DFT results

amorphous SiO2 with 4.1 OH/nm², (2,4-dimethylpentadienyl)(ethylcyclopentadienyl)ruthenium adsorbed on a full inhibitor layer of butylphosphonic acid (bound by BuPO3H2 + OH* → PC4H10O3* + H2O; 3.4 per nm²), at a gas pressure of 10 Pa, in a 1.45 nm² simulation cell | transition-state theory on r2SCAN+rVV10 (remark: not checked against measurements; one patch of a glass that a learned potential made; the slab has a lower form; with estimated vibrations) | log10 of the equilibrium fractional coverage by the intact molecule, ignoring reactions (250 °C) -8.4